## SiPdGe [Pnma]
PET-OMat-S (machine-learned potential) results
min. optical phonon freq. at Γ (imag. as negative): 60.97 1/cm

## yttrium gallium oxide (YGaO3) [Imma]
SevenNet-0+D3(BJ) (machine-learned potential) results
min. optical phonon freq. at Γ (imag. as negative): -63.87 1/cm

## K2MnBr4 [I4/mmm]
MACE-MPA-0 (machine-learned potential) results
remark: not the ground state
min. optical phonon freq. at Γ (imag. as negative): 21.81 1/cm

## AgInGa5 intermetallic [P4/mmm]
PET-OMat-S (machine-learned potential) results
remark: doubtful: it relaxed to a cell whose proportions differ from the given one's by over 8%
min. optical phonon freq. at Γ (imag. as negative): 28.60 1/cm

## L12 PtCu3
PET-OMat-S (machine-learned potential) results
min. optical phonon freq. at Γ (imag. as negative): 139.1 1/cm

## Fe2Co3PdNi2 intermetallic [Cmmm]
PET-OMat-S (machine-learned potential) results
min. optical phonon freq. at Γ (imag. as negative): 123.3 1/cm

## 4H-Ge, under +1.5% shear between [0001] and [11-20]
DFT-PBEsol results
min. optical phonon freq. at Γ (imag. as negative): 46.81 1/cm

## Ag2ZnSiSeTe3 [Cm]
PET-MAD-S 1.6+D3(BJ) (machine-learned potential) results
min. optical phonon freq. at Γ (imag. as negative): 39.52 1/cm

## Hg2PoTe [P4/mmm], +3% [110] uniaxial strain
DFT-r2SCAN results
min. optical phonon freq. at Γ (imag. as negative): 10.94 1/cm

## C10H8Br2Cl2N2Pd [P-1], pressurized to 0.5 GPa
r2SCAN+D3(BJ) results
min. optical phonon freq. at Γ (imag. as negative): 44.36 1/cm

## B7N3P3As [Imm2]
PET-OMAD-S (machine-learned potential) results
min. optical phonon freq. at Γ (imag. as negative): 141.3 1/cm

## CaNb2In4 intermetallic [I4/mmm]
PET-OMat-S (machine-learned potential) results
min. optical phonon freq. at Γ (imag. as negative): 68.98 1/cm

## BaLuTe2Br [P4/mmm]
PET-MAD-S 1.6 (machine-learned potential) results
min. optical phonon freq. at Γ (imag. as negative): -39.55 1/cm

## Pd5Sn2 intermetallic [P4/mmm]
MACE-MPA-0 (machine-learned potential) results
min. optical phonon freq. at Γ (imag. as negative): 80.54 1/cm

## WIr2Co intermetallic [Amm2]
MACE-MPA-0 (machine-learned potential) results
min. optical phonon freq. at Γ (imag. as negative): 96.81 1/cm

## lead cadmium tin sulfide (Pb2CdSnS4) [R-3m]
DFT-PBEsol results
min. optical phonon freq. at Γ (imag. as negative): 41.82 1/cm

## VFe2Al [Fm-3m], -0.5% biaxial strain in the (001) plane
DFT-r2SCAN results
min. optical phonon freq. at Γ (imag. as negative): 257.0 1/cm

## copper magnesium germanide (Cu6MgGe) [P4/mmm]
DFT-HSE06 results
remark: doubtful: it relaxed to a cell whose proportions differ from the given one's by over 8%
min. optical phonon freq. at Γ (imag. as negative): 95.93 1/cm

## InZnBi intermetallic [Cm]
PET-OMAD-S (machine-learned potential) results
min. optical phonon freq. at Γ (imag. as negative): 19.58 1/cm

## CH6F6N3As [R-3m], pressurized to 1.5 GPa
rVV10 results
min. optical phonon freq. at Γ (imag. as negative): 64.47 1/cm

## Mg3S2Te [P63mc]
DFT-PBEsol results
min. optical phonon freq. at Γ (imag. as negative): 25.85 1/cm
relative permittivity ε_r (electronic contribution, averaged over directions): 4.785
isotropically averaged refractive index n(λ → ∞): 2.187

## Ta7Ag6 intermetallic [R-3m]
PET-OMAD-S (machine-learned potential) results
min. optical phonon freq. at Γ (imag. as negative): 52.40 1/cm

## SrMoTeO6 [P312]
DFT-PBEsol results
min. optical phonon freq. at Γ (imag. as negative): -162.2 1/cm

## cobalt tungsten germanide (Co2WGe2) [I4/mmm]
PET-OMat-S (machine-learned potential) results
min. optical phonon freq. at Γ (imag. as negative): 71.52 1/cm